Ta4Zn5 [I4/mmm], Ag substituting for Zn (12-fold site), 20% Ag; DFT (PBE); density of states within about 0.4 eV of the Fermi level: 0.528 states/eV per atom
ordered Hf0.5Zr0.5O2 [P-4m2], antimony dopant on a zirconium site, 1 out of 4; HSE06@PBE (remark: doubtful); calculated widest gap near the Fermi level: 2.592 eV